First-principles data

formula	space group	system	theory	remark	work function φ [eV]	measured
rhombohedral ErHCl	R-3m, #166	two-dimensional (2D) nanosheet, 1 ML	r2SCAN+D3(BJ)	doubtful	4.02	-
Sn3Pd2RhYLa2	-	thin film exposing the (010) face, approximately 13 Å in thickness, {10-10}-oriented with respect to the parent hexagonal axes	SOGGA	-	2.72	-
Heusler AlCu2Sc(110) surface	-	6.5-Å-thick slab	rVV10	-	4.13	-
Rh3CuZn2	-	(010) film, about 13 Å thick ({110} on the underlying cubic axes), with Au for the outermost Cu	AM05	doubtful	4.86	-
tetragonal lutetium iron germanide (LuFe4Ge2)	P42/mnm, #136	(100) slab, 7.0-Å-thick slab	hybrid DFT (HSE06)	doubtful	4.67	-
TiTaB3	Cmcm	(001) surface, 7.7 Å film	optB88-vdW	-	4.24	-
Sr4Mg3Al	P4/mmm	(110) surface, 14.3 Å film	DFT (r2SCAN)	-	2.80	-
tetragonal Y2Pd2In intermetallic	P4/mbm, #127	(100) slab, 11.5-Å-thick slab	DFT-PBEsol	-	3.28	-
tetragonal Pt4Au5 intermetallic	I4/mmm, #139	(110) slab, 12.1-Å-thick slab	hybrid DFT (HSE06)	-	5.62	-
tetragonal CaLaZn intermetallic	I4mm, #107	(110) slab, 10.2-Å-thick slab	DFT (r2SCAN)	-	2.87	-
trigonal barium yttrium platinum phosphide (BaYPt2P2)	P-3m1, #164	(11-20) slab, 4.1-Å-thick slab	hybrid DFT (HSE06)	-	3.58	-
cubic RhSn2 intermetallic	Fm-3m, #225	(311) slab, 11.4-Å-thick slab	r2SCAN+SOC	-	4.63	-
hexagonal Sr2Ag3In6 intermetallic	P-62m, #189	(10-10) slab, 21.9-Å-thick slab	DFT (r2SCAN)	-	3.42	-
orthorhombic Ag3InSn2 intermetallic	Cmcm, #63	(010) slab, 4.3-Å-thick slab	HSEsol	-	4.22	-
rhombohedral molybdenum nickel silicide (MoNi2Si3)	R3m, #160	(11-20) slab, 7.5-Å-thick slab	hybrid DFT (HSE06)	-	4.66	-
cubic Ni (nickel)	Fm-3m, #225	(111) slab, 12.0-Å-thick slab	DFT-PBEsol	-	5.20	work function 5.2 eV ((111) face)
titanium telluride (TiTe4)	-	thin film exposing the (110) face, t ≈ 14 Å, outermost Te atoms replaced with Se	hybrid DFT (HSE06)	-	4.65	-
barium silver copper antimonide (BaAgCuSb2)	-	thin film exposing the (100) face, ≈7-Å-thick layer, indices in the ordered crystal's lattice basis	HISS	-	4.23	-
hexagonal yttrium nickel telluride (Y2Ni2Te)	P-6m2, #187	(11-20) slab, 8.0-Å-thick slab	DFT (LDA)	-	3.93	-
tetragonal MgHf2Ir3 intermetallic	P4/mmm, #123	(101) slab, 12.0-Å-thick slab	r2SCAN+SOC	-	3.66	-
TiAu2Cu	P4/mmm	(110) surface, 8.4 Å film	hybrid DFT (HSE06)	-	4.46	-
Ta4SiSe8	F-43m	(001) surface, 15.5 Å film	rVV10	-	4.27	-
triclinic Ag5In2Sn2 intermetallic	P-1, #2	(010) slab, 10.1-Å-thick slab	hybrid DFT (HSE06)	-	4.06	-
rhombohedral Y5CN4(11-20) surface	R-3m, #166	6.9-Å-thick slab	DFT-PBEsol	-	2.76	-
tetragonal MoCo2Ni intermetallic	I-4m2, #119	(100) slab, 3.5-Å-thick slab	SCAN+rVV10	doubtful	4.67	-
orthorhombic NbPtAu intermetallic	Cmcm, #63	(001) slab, 6.9-Å-thick slab	DFT (LDA)	-	5.27	-
LaPdGe2	-	(001) film, about 9 Å thick, with Y for the outermost La	r2SCAN-L	-	4.15	-
hexagonal AgGa3Al intermetallic	P63mc, #186	(10-10) slab, 10.2-Å-thick slab	SG4	-	4.08	-
tetragonal ordered Hf2.5Zr0.5Co2(110) surface	P4/mmm, #123	8.9-Å-thick slab	DFT-PBEsol	-	3.90	-
MgPt2Si2	C2/m	(010) surface, 6.8 Å film	EV93	-	4.12	-
cubic TiMnPtAl intermetallic	F-43m, #216	(110) slab, 8.5-Å-thick slab	DFT (LDA)	-	4.59	-
Ni2SnTe2	P63/mmc	sheet, 3 layers	TM	-	4.89	-